With optB88-vdW, we obtain for Rh2Ag2Cu10TaAl in Fmm2 (remark: doubtful: it includes the strain energy of another functional's geometry) a formation energy of 0.1 eV/atom. With GGA-PBEsol, we obtain for the (100) surface of V3Mo4 in I4/mmm (6.1 Å film) a work function of 4.1 eV. Calculations on a tin atom occupying an indium lattice site (Sn$_\text{In}$) in Ca$_{3}$Pt$_{8}$In in No. 160 (on 1 of 4 sublattice sites) with GGA-PBEsol yield an electronic density of states near the Fermi level (within about 0.4 eV) of 0.491 states/eV per atom. With GGA-PBEsol, we obtain for the (10-11) surface of YMn6Ge6 in P6/mmm (11.6 Å film) a magnetic moment of 0.9 μB/atom.